Simulation summary

formula	case	functional	Al–F bond distance [Å]	aluminum–hydroxide bond length [Å]	length of the shortest Al–OH₂ bond [Å]	largest Al–Ow bond distance [Å]
aqueous [AlF(OH)(H2O)4]⁺	octahedral, singlet	B3LYP-D4/C-PCM with no outer waters	1.742	1.776	1.973	1.986